First-principles data

## trimethylsilylated α-cristobalite SiO2(101), with 2.4 OSiMe3 and 2.4 OH per nm², reaction O-H* + AlMe3 → O-AlMe2* + CH4 (first ligand exchange), calculated in a cell of 1.63 square nanometers
r2SCAN+rVV10 results
remark: not checked against measurements; includes a rearrangement after desorption
desorption energy of the gaseous product: -0.16 eV